Computed values

Formula & Space group & Case & Functional & Remark & Defect formation energy [eV] \\
\hline
tetragonal Zn$_2$PdTa & P4/mmm, tetragonal & neutral Pd on the Ta site, vs. pure elements, 32 atoms/cell & r2SCAN & - & -0.28 \\
trigonal RbGeO$_6$I & P312, trigonal & neutral native Ge interstitial, vs. pure elements, 27 atoms/cell & r2SCAN+SOC & - & 0.71 \\
monoclinic SnPb$_7$S$_4$Se$_4$ & P2/m, monoclinic & neutral Se vacancy defect, vs. pure elements, 32 atoms/cell & r2SCAN & doubtful & 2.45 \\
Ag15In4Bi & P4/mmm & neutral Ag vacancy (site 2 of 6), 40-atom cell, from the pure elements & r2SCAN & - & 0.53 \\